Calculated properties

Task: estimate the HSE06 hybrid DFT result for Ba3Ce2O6 (C2/m, no. 12).
Answer: calculated energy band gap 1.15 eV

Q: What does r2SCAN meta-GGA give for PbMoO3(SeO3) (P-1, no. 2)?
A: The calculated energy band gap is 2.30 eV.

Task: estimate the r2SCAN meta-GGA result for La2Pd5Zn2 (P4/mmm, no. 123).
Answer: calculated energy band gap 0.00 eV

Q: What does HSE06 hybrid DFT give for ScVCl6 (C2/c, no. 15)?
A: The calculated energy band gap is 2.91 eV.

Task: estimate the r2SCAN meta-GGA result for Ti3PtC (Imma, no. 74).
Answer: calculated energy band gap 0.00 eV

Task: estimate the HSE06 hybrid DFT result for Cr2AsTe6 (P-31m).
Answer: calculated energy band gap 0.00 eV

Q: What does HSE06 hybrid DFT give for ordered CaSn0.5Ge0.5N2 (Pmn2_1, no. 31)?
A: The calculated energy band gap is 2.10 eV.

Task: estimate the r2SCAN meta-GGA result for La2HfRh4As3 (P-4m2, no. 115).
Answer: calculated energy band gap 0.00 eV

Q: What does HSE06 hybrid DFT give for Li2PbOsCl8 (P-1)?
A: The calculated energy band gap is 1.39 eV.

Task: estimate the HSE06 hybrid DFT result for Cs2SrVI6 (Fm-3m, no. 225).
Answer: calculated energy band gap 3.67 eV

Q: What does r2SCAN meta-GGA give for SrCa2Pd (Pnma, no. 62)?
A: The calculated energy band gap is 0.00 eV.

Q: What does HSE06 hybrid DFT give for Tl2HgNp3O12 (C2/m)?
A: The calculated energy band gap is 2.62 eV.

Task: estimate the r2SCAN meta-GGA result for LiCaBO3 (lithium calcium borate) (Pbca, no. 61).
Answer: calculated energy band gap 5.96 eV

Task: estimate the r2SCAN meta-GGA result for MnGa (C2/m, no. 12).
Answer: calculated energy band gap 0.00 eV

Task: estimate the HSE06 hybrid DFT result for K3WBr2Cl6 (C2/m, no. 12).
Answer: calculated energy band gap 1.31 eV

Task: estimate the HSE06 hybrid DFT result for Li4ZnRuO6 (C2, no. 5).
Answer: calculated energy band gap 0.32 eV